## BiPbSbTe<sub>4</sub> [#119]
r2SCAN results
lattice constant a: 6.294 Å
lattice parameter c: 12.69 Å
volumetric mass density: 6.925 g/cm³
average nearest-neighbor distance: 3.106 Å
shortest bond length from Te to its first coordination sphere: 3.082 Å
distance from tellurium to the furthest atom in its first coordination sphere: 3.232 Å

## In<sub>2</sub>SSe [#186], pressurized to 2 GPa
PET-OMat-S+D3(BJ) (machine-learned potential) results
lowest optical phonon frequency at Γ (imaginary shown as negative): 24.17 cm-1